Calculated properties

r2SCAN+D3(BJ) predicts that trigonal S3 Se3 Sn2 Zr1 [P3m1, trigonal] (-0.75% uniaxial strain along [11-20]) has a cell parameter a of 3.735 Å, a cell length c of 18.21 Å, a ρ of 5.016 g cm⁻³, a mean NN distance of 2.613 Å, a d_min(Sn–first shell) of 2.588 Å and a maximum first-shell Sn–neighbour separation r_max of 2.687 Å.

r2SCAN predicts that monoclinic Al1 Ga3 N3 Sb1 [Cm, monoclinic] (-1.2% biaxial strain in the (001) plane) has a cell parameter a of 6.979 Å, a cell parameter along the b axis of 6.905 Å, a cell length c of 5.884 Å, a ρ of 5.765 g cm⁻³, a mean NN distance of 2.025 Å and a d_min(Sb–first shell) of 2.441 Å.

r2SCAN predicts that orthorhombic Hf1 N2 Ti1 [Pmmn, orthorhombic] has a cell parameter a of 3.116 Å, a cell parameter along the b axis of 4.401 Å, a cell length c of 6.212 Å, a ρ of 9.918 g cm⁻³ and a mean NN distance of 2.162 Å.

r2SCAN predicts that Al2PAs [P3m1] (+2.4% biaxial strain in the (0001) plane) has a cell parameter a of 4.026 Å, a cell length c of 6.400 Å, a ρ of 2.954 g cm⁻³, a mean NN distance of 2.417 Å, a d_min(P–first shell) of 2.383 Å and a maximum first-shell P–neighbour separation r_max of 2.435 Å.

r2SCAN predicts that trigonal Al1 Ga5 N2 P4 [P3m1, trigonal] (+1.6% biaxial strain in the (11-20) plane) has a cell parameter a of 3.683 Å, a cell length c of 18.20 Å, a ρ of 4.153 g cm⁻³, a mean NN distance of 2.172 Å, a d_min(P–first shell) of 2.298 Å and a maximum first-shell P–neighbour separation r_max of 2.389 Å.

HSE06 gives Zn6S5Te [Cm] a cell parameter a of 20.37 Å, a cell parameter along the b axis of 3.925 Å, a cell length c of 6.792 Å, a ρ of 4.409 g cm⁻³, a mean NN distance of 2.368 Å and a conventional unit-cell parameter β of 109.4 degrees.

r2SCAN predicts that triclinic Ga1 P1 S1 Se3 [P1, triclinic] has a cell parameter a of 5.767 Å, a cell parameter along the b axis of 5.861 Å, a cell length c of 6.112 Å, a ρ of 3.960 g cm⁻³, a mean NN distance of 2.180 Å and a d_min(Se–first shell) of 2.215 Å.

r2SCAN gives trigonal Al1 As2 In3 Sb2 [P3m1, trigonal] a cell parameter a of 4.390 Å, a cell length c of 14.52 Å, a ρ of 5.242 g cm⁻³, a mean NN distance of 2.648 Å, a d_min(As–first shell) of 2.471 Å and a maximum first-shell As–neighbour separation r_max of 2.676 Å.